DFT results

[r2SCAN on HSE06 geometries] monoclinic HfO2 (P21/c), Os on Hf's site, charge -1, spin 1/2, about C1 symmetry, nucleus: Hf with 7 O at 2.03 to 2.26 Å, 3.33 Å from the atom with the most spin: net spin within the atom's Voronoi cell = 0.001 electrons
[r2SCAN on HSE06 geometries] HZO (Pc), F–Y complex (F(O)–Y(Hf)), polar orthorhombic phase, Hf and Zr in alternate (001) planes, charge -1, spin 1/2, on the O site with 1 Hf and 2 Zr at a mean 2.11 Å, about C1 symmetry, nucleus: F with 2 Zr at 2.18 to 2.23 Å and 1 Y at 2.32 Å, part of the defect, 2.18 Å from the atom with the most spin (remark: this charge is never the stable one): net spin within the atom's Voronoi cell = 0.014 electrons
[r2SCAN on HSE06 geometries] argutite (germanium dioxide), substitutional Hg impurity at the Ge site (Hg(Ge)), charge 0, spin 1, about D2h symmetry, nucleus: Hg with 6 O at 2.06 to 2.08 Å, part of the defect and with the most spin: net spin within the atom's Voronoi cell = 0.517 electrons
[PBEsol on HSE06 geometries] A-type lanthanum oxide, F–Zr complex (F(O)–Zr(La)), charge +1, spin 1/2, on the O site with 6 La at a mean 2.73 Å, about C1 symmetry, nucleus: La with 7 O at 2.31 to 2.80 Å, 3.73 Å from the atom with the most spin: net spin within the atom's Voronoi cell = 0.013 electrons
[DD-PBE0 on HSE06 geometries] α-quartz silica (P3221), C–S complex (C(O)–S(O)), charge +1, spin 1/2, about C1 symmetry, nucleus: Si with 3 O at 1.58 to 1.60 Å and 1 S at 2.27 Å, 3.61 Å from the atom with the most spin: net spin within the atom's Voronoi cell = 0.045 electrons
[r2SCAN on HSE06 geometries] gallium phosphide, O–vacancy complex (O(P)–V(Ga)), charge -1, spin 1/2, about C1 symmetry, nucleus: P with 4 Ga at 2.36 to 2.41 Å, 7.44 Å from the atom with the most spin: net spin within the atom's Voronoi cell = 0.035 electrons
[r2SCAN on HSE06 geometries] m-zirconia, N–Nb complex (N(O)–Nb(Zr)), charge +1, spin 1/2, on the O site with 3 Zr at a mean 2.09 Å, about C1 symmetry, nucleus: O with 1 Nb at 1.91 Å and 2 Zr at 2.18 to 2.26 Å, 2.66 Å from the atom with the most spin (remark: this charge is never the stable one): net spin within the atom's Voronoi cell = 0.070 electrons
[DD-PBE0 on HSE06 geometries] disilicon dinitride oxide (Cmc21), C–N complex (C(N)–N(O)), charge +1, spin 1/2, about C1 symmetry, nucleus: Si with 1 O at 1.62 Å and 3 N at 1.72 to 1.76 Å, 5.57 Å from the atom with the most spin: net spin within the atom's Voronoi cell = 0.004 electrons